Simulation summary

HSE06 on r2SCAN geometries predicts that a Zn atom (bonded to 4 O; 3.52 Å from the defect) at an O vacancy holding one H (charge -1; as H on metal; the missing O was bonded to 2 In and 1 Zn; nearest metals In at 1.7 Å, Zn at 1.8 Å, In at 2.6 Å, Zn at 2.8 Å and In at 3.0 Å) in a-In-Zn-O (cation ratio In:Zn = 1:5) (remark: such values missed their lab check; a learned potential made the glass; it may ionize in a larger cell; metals trap two of the electrons, and in HSE06 such forms are almost never as stable as charge +1) has a C_Q (e²qQ/h) of ⁶⁷Zn of 25.5 MHz.

HSE06 on r2SCAN geometries predicts that a Zn atom (bonded to 4 O at 1.92 to 2.06 Å) in amorphous Ga-Zn oxide (Ga:Zn = 1:5) (defect-free, quenched sample 5) (remark: such values missed their lab check; a learned potential made the glass; the sign means little, as η is near 1) has a C_Q (e²qQ/h) of ⁶⁷Zn of -27.0 MHz.

LAK on r2SCAN geometries predicts that a Zn atom (neighbours O at 1.91, 1.93, 2.00 and 2.03 Å; nearest metal Ga at 2.84 Å; 2.54 Å from the defect) at an O vacancy (charge +2; the missing O was bonded to 3 Ga and 1 Zn; nearest metals Ga at 1.9 Å, Ga at 2.3 Å, Zn at 2.5 Å, Ga at 2.8 Å and Ga at 3.0 Å) in a-Ga-Zn-O (cation ratio Ga:Zn = 5:1) (remark: such values missed their lab check; a learned potential made the glass; includes a lasting rearrangement of the glass; the sign means little, as η is near 1) has a C_Q (e²qQ/h) of ⁶⁷Zn of 18.4 MHz and a quadrupole asymmetry parameter η of 0.94.

LAK on r2SCAN geometries gives a Zn atom (bonded to 4 O; 2.74 Å from the defect) at interstitial H (charge +1; as a hydroxyl; nearest metals In at 2.4 Å, Zn at 2.4 Å, In at 2.7 Å, Zn at 2.7 Å and In at 2.7 Å) in a-In-Zn-O (cation ratio In:Zn = 1:1) (remark: such values missed their lab check; a learned potential made the glass) a C_Q (e²qQ/h) of ⁶⁷Zn of -19.7 MHz.

r2SCAN meta-GGA predicts that a Zn atom (bonded to 5 O; 3.95 Å from the defect) at an O vacancy with one H 6.8 Å away (charge +1; as H on metal; the missing O was bonded to 2 In, 1 Ga and 1 Zn; the metals nearest to the vacant site are Zn at 1.9 Å, In at 1.9 Å, Ga at 2.3 Å, In at 2.5 Å and In at 3.4 Å) in amorphous In-Ga-Zn oxide (In:Ga:Zn = 3:2:1) (remark: such values missed their lab check; a learned potential made the glass; includes a lasting rearrangement of the glass) has a C_Q (e²qQ/h) of ⁶⁷Zn of -24.7 MHz and a quadrupole asymmetry parameter η of 0.29.

r2SCAN meta-GGA predicts that a Zn atom (bonded to 4 O; 2.36 Å from the defect) at two interstitial H from a split H2 (charge 0; as one H on metal and a hydroxyl; the metals nearest to either H are In at 1.9 Å, Zn at 2.4 Å, Zn at 2.4 Å, Zn at 2.5 Å and Zn at 2.5 Å) in amorphous In-Ga-Zn oxide (In:Ga:Zn = 2:1:2) (remark: such values missed their lab check; a learned potential made the glass) has a C_Q (e²qQ/h) of ⁶⁷Zn of -12.7 MHz and a quadrupole asymmetry parameter η of 0.32.

LAK on r2SCAN geometries gives a Zn atom (neighbours O at 1.90, 1.90 and 1.96 Å; nearest metal Zn at 2.95 Å; 2.38 Å from the defect) at an O vacancy (charge +2; the missing O was bonded to 2 In and 1 Zn; nearest metals In at 2.1 Å, Zn at 2.4 Å, In at 3.0 Å, Zn at 3.0 Å and In at 3.2 Å) in amorphous In-Zn oxide (In:Zn = 2:1) (remark: such values missed their lab check; a learned potential made the glass; includes a lasting rearrangement of the glass) a C_Q (e²qQ/h) of ⁶⁷Zn of 48.3 MHz and a quadrupole asymmetry parameter η of 0.51.

r2SCAN meta-GGA predicts that a Zn atom (bonded to 4 O; 3.78 Å from the defect) at two interstitial H from a split H2 (charge 0; as one H on metal and a hydroxyl; the metals nearest to either H are Zn at 1.6 Å, Zn at 2.4 Å, Zn at 2.4 Å, Zn at 2.5 Å and In at 2.6 Å) in a-In-Zn-O (cation ratio In:Zn = 1:2) (remark: such values missed their lab check; a learned potential made the glass) has a C_Q (e²qQ/h) of ⁶⁷Zn of 36.6 MHz and a quadrupole asymmetry parameter η of 0.14.

LAK on r2SCAN geometries predicts that a Zn atom (bonded to 5 O; to 4 O without the defect; 3.53 Å from the defect) at interstitial H (charge +1; as a hydroxyl; nearest metals Ga at 2.4 Å, Ga at 2.5 Å, Ga at 2.6 Å, In at 2.8 Å and Zn at 2.8 Å) in amorphous In-Ga-Zn oxide (In:Ga:Zn = 2:3:1) (remark: such values missed their lab check; a learned potential made the glass) has a C_Q (e²qQ/h) of ⁶⁷Zn of 10.9 MHz.

LAK on r2SCAN geometries predicts that a Zn atom (bonded to 4 O; 3.54 Å from the defect) at interstitial H (charge -1; as a hydroxyl; nearest metals Ga at 2.5 Å, Zn at 2.6 Å, Zn at 2.7 Å, Zn at 2.8 Å and Ga at 2.8 Å) in a-Ga-Zn-O (cation ratio Ga:Zn = 1:2) (remark: such values missed their lab check; a learned potential made the glass; metals trap two of the electrons, and in HSE06 such forms are almost never as stable as charge +1; the sign means little, as η is near 1) has a C_Q (e²qQ/h) of ⁶⁷Zn of 18.4 MHz.

LAK on r2SCAN geometries predicts that a Zn atom (bonded to 4 O; 2.35 Å from the defect) at interstitial H (charge -1; as a hydroxyl; nearest metals Zn at 2.3 Å, Zn at 2.4 Å, Zn at 2.4 Å, In at 2.7 Å and Zn at 2.8 Å) in amorphous In-Zn oxide (In:Zn = 1:3) (remark: such values missed their lab check; a learned potential made the glass; it may ionize in a larger cell; metals trap two of the electrons, and in HSE06 such forms are almost never as stable as charge +1; includes a lasting rearrangement of the glass) has a C_Q (e²qQ/h) of ⁶⁷Zn of 18.9 MHz.

r2SCAN meta-GGA predicts that a Zn atom (bonded to 4 O at 1.89 to 2.10 Å) in amorphous In-Ga-Zn oxide (In:Ga:Zn = 3:1:1) (defect-free, quenched sample 5) (remark: such values missed their lab check; a learned potential made the glass; the sign means little, as η is near 1) has a C_Q (e²qQ/h) of ⁶⁷Zn of 30.9 MHz and a quadrupole asymmetry parameter η of 0.90.

r2SCAN meta-GGA predicts that a Zn atom (bonded to 4 O; 3.77 Å from the defect) at an O vacancy holding one H (charge +1; as H on metal; the missing O was bonded to 1 Ga and 2 Zn; nearest metals Zn at 1.8 Å, Ga at 1.8 Å, Ga at 2.8 Å, Zn at 2.9 Å and Zn at 3.4 Å) in a-InGaZnO (In:Ga:Zn = 1:3:6) (remark: such values missed their lab check; a learned potential made the glass) has a C_Q (e²qQ/h) of ⁶⁷Zn of -18.5 MHz and a quadrupole asymmetry parameter η of 0.31.

HSE06 on r2SCAN geometries gives a Zn atom (bonded to 4 O; 3.11 Å from the defect) at interstitial H (charge -1; as H on metal; nearest metals Zn at 1.6 Å, In at 2.6 Å, Zn at 2.7 Å, Ga at 3.1 Å and Zn at 3.1 Å) in a-InGaZnO (In:Ga:Zn = 5:1:6) (remark: such values missed their lab check; a learned potential made the glass; usually not the lowest form at this charge; includes a lasting rearrangement of the glass) a C_Q (e²qQ/h) of ⁶⁷Zn of 18.5 MHz.

r2SCAN meta-GGA predicts that a Zn atom (bonded to 4 O; 3.89 Å from the defect) at an O vacancy (charge +2; the missing O was bonded to 4 Zn; nearest metals Zn at 1.9 Å, Zn at 2.0 Å, Zn at 2.2 Å, Zn at 2.5 Å and Zn at 3.4 Å) in a-InGaZnO (In:Ga:Zn = 1:1:4) (remark: such values missed their lab check; a learned potential made the glass; includes a lasting rearrangement of the glass) has a C_Q (e²qQ/h) of ⁶⁷Zn of 11.6 MHz and a quadrupole asymmetry parameter η of 0.73.

r2SCAN meta-GGA gives a Zn atom (bonded to 4 O; 3.14 Å from the defect) at interstitial H (charge -1; as H on metal; nearest metals In at 1.7 Å, Ga at 1.8 Å, Ga at 2.5 Å, Zn at 3.1 Å and Ga at 3.4 Å) in a-InGaZnO (In:Ga:Zn = 1:2:1) (remark: such values missed their lab check; a learned potential made the glass; usually not the lowest form at this charge; includes a lasting rearrangement of the glass; the sign means little, as η is near 1) a C_Q (e²qQ/h) of ⁶⁷Zn of 13.5 MHz and a quadrupole asymmetry parameter η of 0.99.

LAK on r2SCAN geometries predicts that a Zn atom (bonded to 5 O; to 4 O without the defect; 3.95 Å from the defect) at an O vacancy holding one H (charge +1; as H on metal; the missing O was bonded to 2 In, 1 Ga and 1 Zn; nearest metals Ga at 1.9 Å, In at 2.3 Å, Zn at 2.5 Å, In at 2.7 Å and In at 3.9 Å) in amorphous In-Ga-Zn oxide (In:Ga:Zn = 4:1:1) (remark: such values missed their lab check; a learned potential made the glass) has a C_Q (e²qQ/h) of ⁶⁷Zn of 15.9 MHz.

LAK on r2SCAN geometries gives a Zn atom (bonded to 4 O; 3.92 Å from the defect) at an O vacancy (charge 0; the missing O was bonded to 2 Ga and 1 Zn; nearest metals Zn at 1.5 Å, Ga at 1.6 Å, Ga at 1.8 Å, Ga at 3.1 Å and Ga at 3.3 Å) in a-Ga-Zn-O (cation ratio Ga:Zn = 2:1) (remark: such values missed their lab check; a learned potential made the glass) a C_Q (e²qQ/h) of ⁶⁷Zn of 24.6 MHz.

HSE06 on r2SCAN geometries predicts that a Zn atom (bonded to 4 O; 3.89 Å from the defect) at an O vacancy (charge 0; the missing O was bonded to 2 Ga and 1 Zn; nearest metals Ga at 1.5 Å, Ga at 1.7 Å, Zn at 2.0 Å, Zn at 3.5 Å and Ga at 3.6 Å) in a-InGaZnO (In:Ga:Zn = 1:1:2) (remark: such values missed their lab check; a learned potential made the glass) has a C_Q (e²qQ/h) of ⁶⁷Zn of -14.6 MHz.

LAK on r2SCAN geometries predicts that a Zn atom (bonded to 4 O; 3.14 Å from the defect) at an O vacancy holding one H (charge +1; as H on metal; the missing O was bonded to 1 Ga and 3 Zn; nearest metals Zn at 1.8 Å, Zn at 2.0 Å, Zn at 2.3 Å, Ga at 2.9 Å and Zn at 3.4 Å) in a-InGaZnO (In:Ga:Zn = 2:1:3) (remark: such values missed their lab check; a learned potential made the glass) has a C_Q (e²qQ/h) of ⁶⁷Zn of 16.4 MHz.

LAK on r2SCAN geometries gives a Zn atom (neighbours O at 1.95, 2.02 and 2.03 Å; H at 1.75 Å; nearest metal In at 2.93 Å; 1.74 Å from the defect) at an O vacancy holding one H (charge -1; as H on metal; the missing O was bonded to 1 In and 3 Zn; nearest metals Zn at 1.7 Å, Zn at 1.9 Å, In at 2.0 Å, Zn at 2.1 Å and Zn at 3.3 Å) in amorphous In-Ga-Zn oxide (In:Ga:Zn = 3:1:2) (remark: such values missed their lab check; a learned potential made the glass; it may ionize in a larger cell; metals trap two of the electrons, and in HSE06 such forms are almost never as stable as charge +1) a C_Q (e²qQ/h) of ⁶⁷Zn of -15.5 MHz and a quadrupole asymmetry parameter η of 0.85.

HSE06 on r2SCAN geometries predicts that a Zn atom (bonded to 5 O; to 4 O without the defect; 3.26 Å from the defect) at an O vacancy holding two H (charge +2; as one H on metal and a hydroxyl; the missing O was bonded to 2 Ga and 1 Zn; nearest metals Ga at 1.5 Å, Zn at 2.4 Å, Ga at 2.5 Å, Zn at 3.1 Å and Zn at 3.3 Å) in a-Ga-Zn-O (cation ratio Ga:Zn = 1:1) (remark: such values missed their lab check; a learned potential made the glass) has a C_Q (e²qQ/h) of ⁶⁷Zn of -11.0 MHz.

HSE06 on r2SCAN geometries gives a Zn atom (bonded to 4 O at 1.97 to 2.11 Å) in a-In-Zn-O (cation ratio In:Zn = 5:1) (melt-quench model no. 5, without defects) (remark: such values missed their lab check; a learned potential made the glass) a C_Q (e²qQ/h) of ⁶⁷Zn of 23.9 MHz.

r2SCAN meta-GGA gives a Zn atom (bonded to 5 O at 2.02 to 2.14 Å) in amorphous In-Ga-Zn oxide (In:Ga:Zn = 1:4:1) (defect-free, quenched sample 5) (remark: such values missed their lab check; a learned potential made the glass) a C_Q (e²qQ/h) of ⁶⁷Zn of 17.6 MHz and a quadrupole asymmetry parameter η of 0.68.